DFT results

AgTe2Tl3 (space group P21/c, No. 14), temperature: 300, bands: hse06, doping: 19
functional: Boltzmann transport at a constant relaxation time (r2SCAN's bands fitted to HSE06's, with spin-orbit coupling)
Seebeck coefficient at 300 K and an electron concentration of 10¹⁹ cm⁻³ in the constant relaxation time approximation: -149 μV K⁻¹
conductivity effective mass m*_c for 10¹⁹ cm⁻³ n-type doping at 300 K: 0.19 m_0
N_v*K* for 10¹⁹ electrons/cm³ at T = 300 K: 1.8
n-type PF_max (300 K, τ = 10 fs): 10.7 μW/(cm K²)
doping-optimised n-type power factor along the most favourable axis at 300 K for a 10 fs scattering time: 14.2 μW/(cm K²)
best-to-worst-axis S²σ ratio at 300 K, at the electron concentration that maximises the best-axis S²σ: 1.7

Cu2MgSnTe4 (space group I-42m, No. 121), temperature: 300, bands: hse06, doping: 19
functional: Boltzmann transport at a constant relaxation time (r2SCAN's bands fitted to HSE06's, with spin-orbit coupling)
Seebeck coefficient at 300 K and an electron concentration of 10¹⁹ cm⁻³ in the constant relaxation time approximation: -206 μV K⁻¹
conductivity effective mass m*_c for 10¹⁹ cm⁻³ n-type doping at 300 K: 0.26 m_0
N_v*K* for 10¹⁹ electrons/cm³ at T = 300 K: 2.4
n-type PF_max (300 K, τ = 10 fs): 5.3 μW/(cm K²)
doping-optimised n-type power factor along the most favourable axis at 300 K for a 10 fs scattering time: 5.9 μW/(cm K²)
best-to-worst-axis S²σ ratio at 300 K, at the electron concentration that maximises the best-axis S²σ: 1.5